Within GGA-PBEsol, neutral Geᵢ in Sn₂Ge₁₃Si in Cm (32-site supercell, all Δμ = 0 relative to the elemental phases) (remark: doubtful: it relaxed to a cell whose proportions differ from the given one's by over 8%) is found to have a defect formation enthalpy ΔHf of 2.56 eV. Neutral V_Ga (5-fold site) in Ba₂CuGa₃Al₄ in P-4m2 (30-site supercell, all Δμ = 0 relative to the elemental phases) was studied in PET-OMat-S (machine-learned potential), where its defect formation enthalpy ΔHf equals 1.52 eV. Neutral S_Se (site 1 of 4) in Cd₆SSe₄Te in Cm (36-site supercell, all Δμ = 0 relative to the elemental phases) was studied in r²SCAN, where its defect formation enthalpy ΔHf equals -0.11 eV. Within PET-OMat-S (machine-learned potential), neutral V_Ru (next to 3 In and 6 La) in LaRuIn in P31m (27-site supercell, all Δμ = 0 relative to the elemental phases) is found to have a defect formation enthalpy ΔHf of -0.17 eV. Within r²SCAN+D3(BJ)-ATM, neutral V_O (site 4 of 8) in Cd₃Ga₂HfO₈ in Cm (28-site supercell, all Δμ = 0 relative to the elemental phases) is found to have a defect formation enthalpy ΔHf of 2.59 eV. Within r²SCAN, a neutral Al-on-Fe antisite in FeCoNiAl in F-43m (32-atom cell, from the pure elements) is found to have a defect formation enthalpy ΔHf of -0.98 eV. Neutral Hᵢ in CaCoOS in Cmc2₁ (32-site supercell, all Δμ = 0 relative to the elemental phases) was studied in GGA-PBEsol, where its defect formation enthalpy ΔHf equals 0.40 eV. Neutral V_Cd in MgCd₃Zn₂O₆ in R3 (24-site supercell, all Δμ = 0 relative to the elemental phases) was studied in MACE-MPA-0 (machine-learned potential), where its defect formation enthalpy ΔHf equals 4.19 eV. Within MACE-MPA-0 (machine-learned potential), neutral V_Sb in SrPtSb in P-6m2 (24-site supercell, all Δμ = 0 relative to the elemental phases) is found to have a defect formation enthalpy ΔHf of 2.60 eV. Neutral Hᵢ in Cr₃B₂ in P4/mbm (in the boron-rich limit, using a cell of 30 atoms) was studied in r²SCAN+rVV10 (remark: doubtful: it includes the strain energy of another functional's geometry), where its defect formation enthalpy ΔHf equals 0.72 eV. Neutral Inᵢ in InCr₄NiSe₈ in F-43m (28-site supercell, all Δμ = 0 relative to the elemental phases) was studied in r²SCAN (remark: doubtful), where its defect formation enthalpy ΔHf equals 0.91 eV. Within r²SCAN+rVV10, a neutral Rb interstitial in Rb2MnI6 in Fm-3m (36-atom cell, from the pure elements) (remark: doubtful: it includes the strain energy of another functional's geometry) is found to have a defect formation enthalpy ΔHf of -2.64 eV. Within BEEF-vdW, neutral Zn_Ti in MgTi₂Pt₂CuZn₂ in P-4m2 (32-site supercell, all Δμ = 0 relative to the elemental phases) (remark: doubtful: it includes the strain energy of another functional's geometry) is found to have a defect formation enthalpy ΔHf of 0.78 eV. Within HSE, neutral V_Ba in Ba₂Ir₃AgSn₄ in P-4m2 (30-site supercell, all Δμ = 0 relative to the elemental phases) (remark: doubtful: it includes the strain energy of another functional's geometry) is found to have a defect formation enthalpy ΔHf of 3.64 eV. Within PET-OMAD-S (machine-learned potential), neutral V_C (site 1 of 2) in Sc₂C₃N₆ in C2/m (33-site supercell, all Δμ = 0 relative to the elemental phases) is found to have a defect formation enthalpy ΔHf of 2.36 eV. Within OFR2, neutral Hᵢ in RhAsP in P1 (36-site supercell, all Δμ = 0 relative to the elemental phases) (remark: doubtful: it includes the strain energy of another functional's geometry) is found to have a defect formation enthalpy ΔHf of 1.07 eV. Neutral Au_Ag in Ba₈AuAg₃ in R-3m (24-site supercell, all Δμ = 0 relative to the elemental phases) was studied in SevenNet-l3i5 (machine-learned potential), where its defect formation enthalpy ΔHf equals -1.40 eV. A neutral Zn vacancy (site 2 of 4) in Zn7Ga3 in P-1 (30-atom cell, Zn-rich) was studied in LDA (remark: doubtful: it includes the strain energy of another functional's geometry), where its defect formation enthalpy ΔHf equals 0.26 eV. Within LDA, a neutral S interstitial in Pb4SSe3 in Pmm2 (32-atom cell, from the pure elements) (remark: doubtful: it includes the strain energy of another functional's geometry) is found to have a defect formation enthalpy ΔHf of 0.75 eV. Within r²SCAN+rVV10, neutral V_O (4-fold site) in BaPbHgO₂Br₂ in Cm (28-site supercell, all Δμ = 0 relative to the elemental phases) is found to have a defect formation enthalpy ΔHf of 2.71 eV. Neutral Cd_In (6-fold site) in Cd₃In₂GeO₈ in Cm (28-site supercell, all Δμ = 0 relative to the elemental phases) was studied in HSE (remark: doubtful: it includes the strain energy of another functional's geometry), where its defect formation enthalpy ΔHf equals 3.54 eV. Within GGA-PBEsol, neutral Nᵢ in Zr₅Si₂As in Fmmm (32-site supercell, all Δμ = 0 relative to the elemental phases) is found to have a defect formation enthalpy ΔHf of -2.45 eV. Within AM05, neutral Va_Mo (site 3 of 3) in V₃Mo₅N₈ in P-3m1 (32-site supercell, all Δμ = 0 relative to the elemental phases) (remark: doubtful: it includes the strain energy of another functional's geometry) is found to have a defect formation enthalpy ΔHf of 2.03 eV. Neutral Oᵢ in CdZnS₂ in P-4m2 (32-site supercell, all Δμ = 0 relative to the elemental phases) was studied in WC (remark: doubtful: it includes the strain energy of another functional's geometry), where its defect formation enthalpy ΔHf equals 0.18 eV. Within LDA, a neutral C-on-Ge antisite (site 5 of 6) in Sn2Si5CGe6 in P1 (28-atom cell, from the pure elements) (remark: doubtful: it includes the strain energy of another functional's geometry) is found to have a defect formation enthalpy ΔHf of 2.39 eV. Within GGA-PBEsol, a neutral Cd vacancy in MgCdZn4Te6 in P3m1 (48-atom cell, from the pure elements) (remark: doubtful) is found to have a defect formation enthalpy ΔHf of 1.99 eV. Neutral Mn_S in Zr₆MnS₂ in P31m (27-site supercell, all Δμ = 0 relative to the elemental phases) was studied in r²SCAN (remark: doubtful: it includes the strain energy of another functional's geometry), where its defect formation enthalpy ΔHf equals 4.24 eV. Within GGA-PBEsol, neutral V_Ho in HoCu₂Si₂ in I4/mmm (25-site supercell, all Δμ = 0 relative to the elemental phases) is found to have a defect formation enthalpy ΔHf of 4.52 eV. Within HSE, neutral Ra_Cd in RaCdSbF in P4/nmm (32-site supercell, all Δμ = 0 relative to the elemental phases) (remark: doubtful: it includes the strain energy of another functional's geometry) is found to have a defect formation enthalpy ΔHf of 1.14 eV. Neutral V_Y (4-fold site) in Y₅Ir₄In in P4/mmm (40-site supercell, all Δμ = 0 relative to the elemental phases) was studied in PET-OMat-S (machine-learned potential), where its defect formation enthalpy ΔHf equals 3.19 eV. Within HSE, neutral V_Nb (6-fold site) in LiBa₅Nb₄O₁₅ in R-3m (25-site supercell, all Δμ = 0 relative to the elemental phases) (remark: doubtful: it includes the strain energy of another functional's geometry) is found to have a defect formation enthalpy ΔHf of 17.39 eV. Neutral V_As (site 1 of 3) in La₂AgCu₃As₄ in P-4m2 (30-site supercell, all Δμ = 0 relative to the elemental phases) was studied in PET-OMat-S (machine-learned potential), where its defect formation enthalpy ΔHf equals 0.45 eV.